Calculated properties

Formula; Symmetry; Method; Remark; Energy relative to the composition-weighted average of BaO and BaTe in their Fm-3m forms [meV per atom]
Ba4Te3O; Pm-3m; TPSS; doubtful: it includes the strain energy of another functional's geometry; 319.6
Ba2TeO; P4/mmm; HSE06; doubtful: it includes the strain energy of another functional's geometry; 553.6
Ba4TeO3; Pm-3m; SCAN; doubtful: it includes the strain energy of another functional's geometry; 560.6